Calculated properties

Pd1 Ta1 (space group R-3m, no. 166); DFT-PBEsol; cell volume per atom: 16.0 Å³/atom
LaInHgS3 (space group Cmcm), +0.5% uniaxial strain along [100]; DFT-PBEsol; effective mass of electrons: 0.48 m_0
S2 Se1 Te3 Zr3 (space group R3, no. 146); DFT (LDA) (remark: doubtful: it includes the strain energy of another functional's geometry); heat of formation: -1.22 eV per atom
Pb1 Se2 (space group Pbcn, no. 60); DFT-r2SCAN; calculated energy band gap: 0.29 eV